Calculated properties

[DFT-r2SCAN] monoclinic Ti6Rh2N in P2_1/c: σ_abs/V for a small spherical nanoparticle in water at λ = 400–700 nm = 12 μm²/μm³, σ_abs/V for a small spherical nanoparticle in water at λ = 700–1350 nm = 5.3 μm²/μm³
[DFT-r2SCAN] Hf2TiRh3 in Immm: σ_abs/V for a small spherical nanoparticle in water at λ = 400–700 nm = 11 μm²/μm³, σ_abs/V for a small spherical nanoparticle in water at λ = 700–1350 nm = 4.8 μm²/μm³
[DFT-r2SCAN] YScZr2P4 in P2/m: σ_abs/V for a small spherical nanoparticle in water at λ = 400–700 nm = 14 μm²/μm³, σ_abs/V for a small spherical nanoparticle in water at λ = 700–1350 nm = 13 μm²/μm³
[DFT-r2SCAN] hexagonal Sc3Pd5In in P6_3/mcm: σ_abs/V for a small spherical nanoparticle in water at λ = 400–700 nm = 20 μm²/μm³, σ_abs/V for a small spherical nanoparticle in water at λ = 700–1350 nm = 6.2 μm²/μm³
[DFT-r2SCAN] trigonal Zr4CP2N in P-3m1: σ_abs/V for a small spherical nanoparticle in water at λ = 400–700 nm = 15 μm²/μm³, σ_abs/V for a small spherical nanoparticle in water at λ = 700–1350 nm = 5.3 μm²/μm³
[DFT-r2SCAN] orthorhombic Sc3Ag4Si4 in Immm: σ_abs/V for a small spherical nanoparticle in water at λ = 400–700 nm = 13 μm²/μm³, σ_abs/V for a small spherical nanoparticle in water at λ = 700–1350 nm = 4.8 μm²/μm³
[DFT-r2SCAN] La5MgAl4 in P4/mmm: σ_abs/V for a small spherical nanoparticle in water at λ = 400–700 nm = 14 μm²/μm³, σ_abs/V for a small spherical nanoparticle in water at λ = 700–1350 nm = 3.5 μm²/μm³
[DFT-r2SCAN] monoclinic Y4Cu2Ga5 in P2/m: σ_abs/V for a small spherical nanoparticle in water at λ = 400–700 nm = 19 μm²/μm³, σ_abs/V for a small spherical nanoparticle in water at λ = 700–1350 nm = 5.7 μm²/μm³
[DFT-r2SCAN] tetragonal Ta4NiB in P4/mcc: σ_abs/V for a small spherical nanoparticle in water at λ = 400–700 nm = 13 μm²/μm³, σ_abs/V for a small spherical nanoparticle in water at λ = 700–1350 nm = 3.8 μm²/μm³
[DFT-r2SCAN] orthorhombic LiAu2 in Cmcm: σ_abs/V for a small spherical nanoparticle in water at λ = 400–700 nm = 27 μm²/μm³, σ_abs/V for a small spherical nanoparticle in water at λ = 700–1350 nm = 4.2 μm²/μm³
[DFT-r2SCAN] monoclinic Sr2Mg3Zn2 in C2/m: σ_abs/V for a small spherical nanoparticle in water at λ = 400–700 nm = 24 μm²/μm³, σ_abs/V for a small spherical nanoparticle in water at λ = 700–1350 nm = 4.5 μm²/μm³
[DFT-r2SCAN] CsCl-type MnRh: σ_abs/V for a small spherical nanoparticle in water at λ = 400–700 nm = 13 μm²/μm³, σ_abs/V for a small spherical nanoparticle in water at λ = 700–1350 nm = 4.4 μm²/μm³
[DFT-r2SCAN] monoclinic HfNbNiGe2 in C2/m: σ_abs/V for a small spherical nanoparticle in water at λ = 400–700 nm = 12 μm²/μm³, σ_abs/V for a small spherical nanoparticle in water at λ = 700–1350 nm = 4.6 μm²/μm³
[DFT-r2SCAN] monoclinic Y6Ge3SeS2 in C2/m: σ_abs/V for a small spherical nanoparticle in water at λ = 400–700 nm = 16 μm²/μm³, σ_abs/V for a small spherical nanoparticle in water at λ = 700–1350 nm = 6.9 μm²/μm³
[DFT-r2SCAN] Pt4Ge3Si in Pm: σ_abs/V for a small spherical nanoparticle in water at λ = 400–700 nm = 11 μm²/μm³, σ_abs/V for a small spherical nanoparticle in water at λ = 700–1350 nm = 6.5 μm²/μm³
[r²SCAN+rVV10] tetragonal CuGa2Te4 in P-42m: σ_abs/V for a small spherical nanoparticle in water at λ = 400–700 nm = 5.7 μm²/μm³, σ_abs/V for a small spherical nanoparticle in water at λ = 700–1350 nm = 11 μm²/μm³
[DFT-r2SCAN] orthorhombic BaNi2In5 in Immm: σ_abs/V for a small spherical nanoparticle in water at λ = 400–700 nm = 16 μm²/μm³, σ_abs/V for a small spherical nanoparticle in water at λ = 700–1350 nm = 4.9 μm²/μm³
[DFT-r2SCAN] orthorhombic Sc4Sb3P in Cmmm: σ_abs/V for a small spherical nanoparticle in water at λ = 400–700 nm = 12 μm²/μm³, σ_abs/V for a small spherical nanoparticle in water at λ = 700–1350 nm = 5.1 μm²/μm³
[DFT-r2SCAN] Ag2Au2Zn5 in C2/m: σ_abs/V for a small spherical nanoparticle in water at λ = 400–700 nm = 13 μm²/μm³, σ_abs/V for a small spherical nanoparticle in water at λ = 700–1350 nm = 2.3 μm²/μm³
[r²SCAN+rVV10] Sr2RhGa in R3m: σ_abs/V for a small spherical nanoparticle in water at λ = 400–700 nm = 31 μm²/μm³, σ_abs/V for a small spherical nanoparticle in water at λ = 700–1350 nm = 11 μm²/μm³
[DFT-r2SCAN] TiPt2Ga2 in Pmmn: σ_abs/V for a small spherical nanoparticle in water at λ = 400–700 nm = 12 μm²/μm³, σ_abs/V for a small spherical nanoparticle in water at λ = 700–1350 nm = 5.4 μm²/μm³
[DFT-r2SCAN] tetragonal Sr2Zn3InAl4 in P-4m2: σ_abs/V for a small spherical nanoparticle in water at λ = 400–700 nm = 12 μm²/μm³, σ_abs/V for a small spherical nanoparticle in water at λ = 700–1350 nm = 6.7 μm²/μm³
[DFT-r2SCAN] TaMoPt2 in I4/mmm: σ_abs/V for a small spherical nanoparticle in water at λ = 400–700 nm = 10 μm²/μm³, σ_abs/V for a small spherical nanoparticle in water at λ = 700–1350 nm = 3.3 μm²/μm³
[DFT-r2SCAN] tetragonal Ca2RhN2 in I4/mmm: σ_abs/V for a small spherical nanoparticle in water at λ = 400–700 nm = 25 μm²/μm³, σ_abs/V for a small spherical nanoparticle in water at λ = 700–1350 nm = 9.4 μm²/μm³